r2SCAN meta-GGA gives monoclinic AgZn2GaSe4 (Pm) a number of electrons in occupied 4p states per Ga atom of 1.7, a number of electrons in occupied 4p states per Se atom of 4.9 and a barycentre of the filled part of the Se 4p band referenced to the Fermi energy of -3.50 eV.
r2SCAN meta-GGA gives orthorhombic Sr3Pt3Zn8 (Immm) a number of electrons in occupied 5d states per Pt atom of 9.5, a barycentre of the filled part of the Pt 5d band referenced to the Fermi energy of -3.06 eV, a number of electrons in occupied 3d states per Zn atom of 10 and a barycentre of the filled part of the Zn 3d band referenced to the Fermi energy of -7.46 eV.
r2SCAN meta-GGA predicts that Mn2PdPt5 (Pbam) has a number of electrons in occupied 3d states per Mn atom of 5.5, a barycentre of the filled part of the Mn 3d band referenced to the Fermi energy of -2.82 eV, a number of electrons in occupied 4d states per Pd atom of 9.3, a barycentre of the filled part of the Pd 4d band referenced to the Fermi energy of -3.06 eV, a number of electrons in occupied 5d states per Pt atom of 9.0 and a barycentre of the filled part of the Pt 5d band referenced to the Fermi energy of -3.36 eV.
r2SCAN+U predicts that orthorhombic Sr2PbNiO5 (Cmc21) has a number of electrons in occupied 2p states per O atom of 5.1 and a VBM-referenced center of mass of the occupied O 2p partial DOS of -2.35 eV.